amorphous indium gallium zinc oxide with an atomic ratio of In:Ga:Zn = 1:3:2, metal with a share of the trapped electrons at an O vacancy holding one H (charge -1; with two electrons trapped on metals) by HSE06 ΔSCF on r2SCAN geometries (remark: not checked against measurements; a learned potential made the glass; some sites may ionize in a larger cell; some sites aren't minima in HSE06; some sites include a lasting rearrangement of the glass; most sites are probably less stable than at charge +1) → Ga 2p XPS BE shift variability between sites where the probed atom is Ga (1 SD, n = 22) 0.33 eV
a-In-Ga-O (cation ratio In:Ga = 1:2), metal with a share of the trapped electrons at interstitial H (charge -1; with two electrons trapped on metals) by r2SCAN ΔSCF (remark: not checked against measurements; a learned potential made the glass; some sites aren't minima in HSE06; most sites include a lasting rearrangement of the glass; most sites are probably less stable than at charge +1) → Ga 2p XPS BE shift variability between sites where the probed atom is Ga (1 SD, n = 19) 0.23 eV
amorphous InGaZnO4, nearest metal to an H on metal at interstitial H (charge -1) by LAK ΔSCF on r2SCAN geometries (remark: not checked against measurements; a learned potential made the glass; some sites aren't minima in HSE06; some sites include a lasting rearrangement of the glass; most sites probably have a lower form) → Ga 2p XPS BE shift variability between sites where the probed atom is Ga (1 SD, n = 18) 0.24 eV
amorphous indium gallium zinc oxide with an atomic ratio of In:Ga:Zn = 2:1:1, metal with a share of the trapped electrons at an O vacancy holding one H (charge -1; with two electrons trapped on metals) by r2SCAN ΔSCF (remark: not checked against measurements; a learned potential made the glass; most sites may ionize in a larger cell; some sites aren't minima in HSE06; some sites include a lasting rearrangement of the glass; most sites are probably less stable than at charge +1) → Ga 2p XPS BE shift variability between sites where the probed atom is Ga (1 SD, n = 21) 0.24 eV, In 3d XPS BE shift variability between sites where the probed atom is In (1 SD, n = 33) 0.20 eV, Zn 2p XPS BE shift variability between sites where the probed atom is Zn (1 SD, n = 5) 0.25 eV
amorphous Ga-Zn oxide (Ga:Zn = 2:1), nearest metal to an H on metal at an O vacancy holding one H (charge -1; with two electrons trapped on metals) by r2SCAN ΔSCF (remark: not checked against measurements; a learned potential made the glass; some sites may ionize in a larger cell; some sites include a lasting rearrangement of the glass) → Ga 2p XPS BE shift variability between sites where the probed atom is Ga (1 SD, n = 20) 0.36 eV
amorphous In-Ga oxide (In:Ga = 2:1), metal atom (of those within 4 Å) whose 1s level changes most at interstitial H (charge +1) by LAK ΔSCF on r2SCAN geometries (remark: not checked against measurements; a learned potential made the glass; some sites include a lasting rearrangement of the glass) → Ga 2p XPS BE shift variability between sites where the probed atom is Ga (1 SD, n = 14) 0.17 eV, In 3d XPS BE shift variability between sites where the probed atom is In (1 SD, n = 19) 0.25 eV